Calculated properties

Task: estimate the SevenNet-0 (machine-learned potential) result for a Ni5 Si1(10-10) slab in P-62m, hexagonal (film thickness 7.3 Å).
Answer: specific surface energy 1.89 J m⁻²

Q: What does PET-MAD-S 1.6 (machine-learned potential) give for an In1 Mg2 Sn1 Sr1(100) slab in I4mm, tetragonal (film thickness 4.7 Å)?
A: The specific surface energy is 0.78 J m⁻².

Task: estimate the PBEsol result for an ordered Ba0.5Sr0.5ZnSi0.5Sn0.5(11-20) slab in P3m1, trigonal (film thickness 4.4 Å).
Answer: specific surface energy 0.79 J m⁻²

Q: What does r2SCAN give for the (110) surface of Co2GaGe in Fm-3m (6.1 Å film) (remark: doubtful: it includes the strain energy of another functional's geometry)?
A: The specific surface energy is 1.25 J m⁻².

Q: What does HISS give for a Cu2 Pd1 Y3(110) slab in P4/mmm, tetragonal (film thickness 9.7 Å) (remark: doubtful: it includes the strain energy of another functional's geometry)?
A: The specific surface energy is 1.07 J m⁻².

Task: estimate the LDA result for a germanium ditelluride(110) slab in I-42d, tetragonal (film thickness 12.4 Å) (remark: doubtful: it includes the strain energy of another functional's geometry).
Answer: specific surface energy 0.45 J m⁻²

Task: estimate the LAK result for an Al2 Mo1 O6(001) slab in P4_2/mnm, tetragonal (film thickness 17.1 Å) (remark: doubtful: it includes the strain energy of another functional's geometry).
Answer: specific surface energy 1.53 J m⁻²

Q: What does HSE06 give for a Ru3 Si2 Zn1(101) slab in P4/mmm, tetragonal (film thickness 11.1 Å) (remark: doubtful: it includes the strain energy of another functional's geometry)?
A: The specific surface energy is 2.55 J m⁻².